Task: estimate the r2SCAN+rVV10 result for the reaction O-H* + O-SiH2(NHtBu)* → (O)2SiH2* + tBuNH2 (later ligand exchange; following O-H* + SiH2(NHtBu)2 → O-SiH2(NHtBu)* + tBuNH2; the grafted Si is bonded to one O of the surface) on amorphous InGaZnO$_{4}$ with 6.9 OH/nm² (periodic surface cell, 1.16 nm²) (remark: one patch of a glass that a learned potential made; the saddle covers only part of the step).
Answer: Bader atomic charge Q(O) of the reacting atom in the transition-state structure -1.31 e, Bader atomic charge Q(H) of the reacting atom in the transition-state structure 0.48 e, Bader atomic charge Q(Si) of the reacting atom in the transition-state structure 3.02 e and Bader atomic charge Q(N) of the reacting atom in the transition-state structure -1.34 e